DFT results

| Crystal | Symmetry | Case | Method | Result |
|---|---|---|---|---|
| tantalum platinum silicide Ta4PtSi | P4/mcc | - | DFT (r2SCAN) | platinum electric field gradient (V_zz) -11.5 ×10²¹ V/m²; EFG asymmetry parameter η at the Pt site 0.00 |
| Hf3GeO8 | I-42m | Tb-on-Hf substitution, Wyckoff 2a (0, 0, 0), at the chemical potential limit that most favors the defect | r2SCAN with HSE06 band edges | defect formation enthalpy with the Fermi energy at midgap -0.57 eV |
| intermetallic Ta2RhPt6 | C2/m | - | DFT (r2SCAN) | EFG asymmetry parameter η at the Ta site 0.97 |
| calcium iridium silicide CaIr3Si2 | P6/mmm | - | DFT (r2SCAN) | daylight transmittance of a 10 nm film 30 % |
| thallium lanthanum neptunium selenide Tl3La2NpSe6 | C2/m | - | r2SCAN+rVV10 shifted to the HSE06 gap | α_direct at λ = 589 nm 0.00 per μm; ideal solar cell efficiency η (thickness L = 0.5 μm, direct absorption) 19.4 % |
| copper osmium fluoride CuOsF6 | P-1 | - | r2SCAN+U | absolute value of eQV_zz/h at the osmium nucleus 440 MHz; highest-frequency Os NQR line 220 MHz |
| Pd5Pt4Ag | P4/mmm | - | r2SCAN + SOC | magnetocrystalline anisotropy constant 0.71 MJ/m³; magneto-crystalline anisotropy energy E_MCA 0.096 meV per magnetic atom; μ₀H_K 8.8 T; hardness parameter κ 4.64; BH_max limit 8 kJ/m³ |
| SrZn2WN4 | I-42m | - | DFT (r2SCAN) | N c-axis RMS displacement at 298 K 0.098 angstrom; rms vibrational amplitude of nitrogen in a direction perpendicular to c at 298 K 0.080 angstrom |
| monoclinic Sr2SiO4 | - | N-on-O substitution, Wyck. 4e, frac. coords 0.29 0.0 0.57, defect's lowest-energy growth limit | r2SCAN with HSE06 band edges | ΔE_f(q = +1) with the Fermi energy at the VBM -0.14 eV |
| intermetallic Ba8SrIn2 | Imm2 | - | DFT (r2SCAN) | strontium electric field gradient (V_zz) -1.85 ×10²¹ V/m²; EFG asymmetry parameter η at the Sr site 0.74; absolute value of eQV_zz/h at the strontium nucleus 13.6 MHz; highest-frequency Sr NQR line 2.17 MHz; indium electric field gradient (V_zz) 4.60 ×10²¹ V/m²; EFG asymmetry parameter η at the In site 0.16 |
| intermetallic La2IrPt | P-3m1 | 193Ir Mössbauer spectrum | DFT (r2SCAN) | iridium quadrupole splitting Δ -6.18 mm/s; iridium electric field gradient (V_zz) -40.1 ×10²¹ V/m²; EFG asymmetry parameter η at the Ir site 0.00 |
| Ti2VCo3 | P-3m1 | - | r2SCAN + SOC | m_orb(V) for M ∥ a -0.003 μB |
| rubidium uranium iridium oxide RbUIrO6 | Imma | 193Ir Mössbauer spectrum | DFT (r2SCAN) | iridium quadrupole splitting Δ 3.23 mm/s; iridium electric field gradient (V_zz) 20.9 ×10²¹ V/m²; EFG asymmetry parameter η at the Ir site 0.05 |
| potassium lithium manganese iodide KLiMnI4 | I-4 | - | r2SCAN + SOC | manganese orbital moment m_orb for S ∥ c 0.039 μB; iodine orbital moment m_orb for S ∥ c 0.002 μB; Mn orbital magnetic moment (spin quantization axis along [430]) 0.018 μB; I orbital magnetic moment (spin quantization axis along [430]) 0.003 μB |
| intermetallic SrCaIrAl | R3m | 193Ir Mössbauer spectrum | r2SCAN+rVV10 | iridium quadrupole splitting Δ 1.00 mm/s; iridium electric field gradient (V_zz) 6.50 ×10²¹ V/m²; EFG asymmetry parameter η at the Ir site 0.00 |
| PdPtBi | C2/m | - | DFT (r2SCAN) | platinum electric field gradient (V_zz) -1.52 ×10²¹ V/m²; EFG asymmetry parameter η at the Pt site 0.67 |